Calculated properties

At the DFT-r2SCAN level, CaSbO(AsO4) [P2_12_12_1] shows a mean atomic volume of 15 Å³ per atom.